{"compound": "second transition state in the aqueous cleavage of the Ge-S bond of Ge(OH)3-SGeH3 (a cluster model of sulfur-passivated germanium) by F⁻", "system": "3 further explicit waters, etchant at 1 mol/L, associative path; at this point: Ge-S breaks", "method": "ωB97M-V/SMD//B3LYP-D4", "Ge–S(leaving group) Wiberg bond index": 0.13, "IAO partial charge of the central Ge [e]": 1.78, "IAO partial charge of the leaving sulfur atom [e]": -0.82}
{"compound": "bare amorphous InGaZnO4", "system": "Ga atom (in C4H10Ga; bonded to 2 C, and to 2 O of the surface) of reacted GaEt3 (split into C4H10Ga (on O) and C2H5 (on Ga)), coverage 0.86 per nm²", "method": "r²SCAN on r²SCAN+rVV10 geometries", "remark": "one small patch, and a learned potential made the glass; other products may be lower", "ground-state Bader charge of Ga [e]": 1.45, "net Bader charge of the core-ionized gallium atom, core-hole charge included [e]": 1.74, "adsorbate's uptake of Bader electrons in response to core ionisation (overstates the charge transfer)": 0.30}